1. H-covered Si(001)-(2×1) with rebonded SB step edges, apart from the reacting sites, reaction PH2* + H* → PH* + H2(g) (elimination from an adsorbed fragment; the group's H leaves with the other site's H) at two neighbouring rebonded atoms at a step's foot (Si-PH2 and Si-H), lateral cell area of 4.73 nm²: r2SCAN+rVV10 (remark: the saddle may be that of another motion) transition-state interatomic distance of the H–H bond made in the reaction 0.76 Å, TS bond length of the P–H bond that is cleaved 2.63 Å, TS bond length of the Si–H bond that is cleaved 2.69 Å, lower bound on the imaginary vibrational wavenumber of the transition state 162 1/cm
2. Si(001)-2x1:H, reaction H* + H* → H2(g) (recombinative desorption) at the two atoms of one dimer (Si-H and Ge-H), lateral cell area of 2.36 nm²: r2SCAN+rVV10 (remark: other bonds change too; the surface rearranged as it relaxed) transition-state interatomic distance of the H–H bond made in the reaction 1.01 Å, TS bond length of the Si–H bond that is cleaved 1.65 Å, TS bond length of the Ge–H bond that is cleaved 2.11 Å, lower bound on the imaginary vibrational wavenumber of the transition state 901 1/cm
3. methylated amorphous SiO2 (a model of SiOCH), with 2.8 Si-CH3 and 1.4 OH per nm², reaction O-H* + AlH3(NMe3) → O-AlH2(NMe3)* + H2 (AlH3(NMe3) = trihydrido(trimethylamine)aluminium), 1.45 nm² cell: r2SCAN+rVV10 (remark: one patch of a glass that a learned potential made; the slab may have a lower form) H-H separation at the saddle point (bond formed in the reaction) 1.09 Å, dTS(Al–O) of the bond formed in the reaction 2.02 Å, dTS(O–H) of the bond cleaved in the reaction 1.17 Å, dTS(Al–H) of the bond cleaved in the reaction 1.77 Å, lower bound on the magnitude of the imaginary vibrational frequency at the transition state 860 1/cm, ZPE(TS) − ZPE(separated reactants) -0.03 eV